According to ωB97M-V//ωB97X-D3(BJ), the gas-phase ion-pair formation e⁻ + GeCl2(OEt) → GeCl(OEt)⁺ + Cl⁻ + e⁻ (remark: not checked against measurements) has a thermochemical threshold energy at 0 K of 7.76 eV.
According to ωB97M-V//ωB97X-D3(BJ), the gas-phase dissociative ionization e⁻ + TiCl(OEt) → TiCl + OEt⁺ (rearranged) + 2 e⁻ (remark: not checked against measurements; unsure, as CCSD(T) disagrees) has a thermochemical threshold energy at 0 K of 11.00 eV.
According to PBE0-D3(BJ)//ωB97X-D3(BJ), the electron-impact fragmentation of IrS<sub>2</sub> gas into the cation IrS⁺ and the atomic anion S⁻ (remark: not checked against measurements) has a thermochemical threshold energy at 0 K of 10.76 eV.
According to PBE0-D3(BJ)//ωB97X-D3(BJ), the gas-phase ion-pair formation e⁻ + PHCl → PH⁺ + Cl⁻ + e⁻ (remark: not checked against measurements) has a thermochemical threshold energy at 0 K of 10.11 eV.
According to B2GP-PLYP-D3(BJ)//ωB97X-D3(BJ), the GaCl(OH)⁺ + OH + 2e⁻ channel in electron ionization of gas-phase GaCl(OH)<sub>2</sub> (remark: not checked against measurements) has a thermochemical threshold energy at 0 K of 12.23 eV.
At the ωB97M-V//ωB97X-D3(BJ) level, the gas-phase ion-pair formation e⁻ + SiF(OMe)2 → Si(OMe)2⁺ + F⁻ + e⁻ (remark: not checked against measurements) shows a thermochemical threshold energy at 0 K of 9.62 eV.
According to r2SCAN-D4//ωB97X-D3(BJ), the gas-phase dissociative ionization e⁻ + InMe2(CH2Ph) → InMe2 + CH2Ph⁺ + 2 e⁻ (remark: not checked against measurements) has a thermochemical threshold energy at 0 K of 9.31 eV.
At the B2GP-PLYP-D3(BJ)//ωB97X-D3(BJ) level, the gas-phase dissociative electron attachment e⁻ + Hdmae → (CH3)2NCHCH2OH⁻ + H (parent molecule: 2-dimethylaminoethanol) (remark: not checked against measurements) shows a thermochemical threshold energy at 0 K of 3.59 eV.
According to CCSD(T)//ωB97X-D3(BJ), dissociative ionization of gaseous RuI by electron impact to give Ru + I⁺ + 2 e⁻ (remark: not checked against measurements; includes a large, rough spin-orbit shift; an atom's spin-orbit lowering may be too small) has a thermochemical threshold energy at 0 K of 12.82 eV.
At the ωB97M-V//ωB97X-D3(BJ) level, the gas-phase dissociative electron attachment e⁻ + SiMe3(OiPr) → SiMe3⁻ + OiPr (remark: not checked against measurements) shows a thermochemical threshold energy at 0 K of 4.24 eV.
According to B2GP-PLYP-D3(BJ)//ωB97X-D3(BJ), the gas-phase dissociative ionization e⁻ + BMe(OtBu) → B(OtBu) + CH3⁺ + 2 e⁻ (remark: not checked against measurements) has a thermochemical threshold energy at 0 K of 12.11 eV.
According to CCSD(T)//ωB97X-D3(BJ), the gas-phase ion-pair formation e⁻ + SnMeF → SnMe⁺ + F⁻ + e⁻ (remark: not checked against measurements) has a thermochemical threshold energy at 0 K of 8.54 eV.
According to r2SCAN-D4//ωB97X-D3(BJ), dissociative electron attachment to gas-phase InCl<sub>2</sub>(NiPr<sub>2</sub>) yielding InCl(NiPr<sub>2</sub>)⁻ + Cl (remark: not checked against measurements) has a thermochemical threshold energy at 0 K of 1.28 eV.
At the B2GP-PLYP-D3(BJ)//ωB97X-D3(BJ) level, the gas-phase DEA pathway from Ir(PF<sub>3</sub>)<sub>3</sub> to the fragment anion PF<sub>3</sub>⁻ and its neutral counterpart Ir(PF<sub>3</sub>)<sub>2</sub> (remark: not checked against measurements) shows a thermochemical threshold energy at 0 K of 2.33 eV.
According to B2GP-PLYP-D3(BJ)//ωB97X-D3(BJ), the Rh⁻ + I channel of DEA to gaseous RhI (remark: not checked against measurements; includes a large, rough spin-orbit shift; an atom's spin-orbit lowering may be too small) has a thermochemical threshold energy at 0 K of 1.67 eV.
According to B2GP-PLYP-D3(BJ)//ωB97X-D3(BJ), the gas-phase ion-pair formation e⁻ + SiF2(OMe) → SiF2⁻ + OCH3⁺ (rearranged) + e⁻ (remark: not checked against measurements) has a thermochemical threshold energy at 0 K of 9.82 eV.